K3PtHS2O6Cl2 (Cmc21) | DFT (r2SCAN) | density ρ 3.26 g/cm³
half-Heusler BiPtDy | DFT (r2SCAN) | DOS at the Fermi level 0.013 per eV per atom
ordered Rb$_{0.75}$K$_{0.25}$F (Pm$\bar{3}$m) | DFT (r2SCAN) | energy above hull (E$_{hull}$) 11 meV atom⁻¹ | cohesive energy (E$_{coh}$) 3.70 eV/atom | density ρ 3.57 g/cm³
CuZnSe$_{2}$O$_{6}$ (P2$_{1}$/c) | r²SCAN+U | saturation magnetization 0.10 T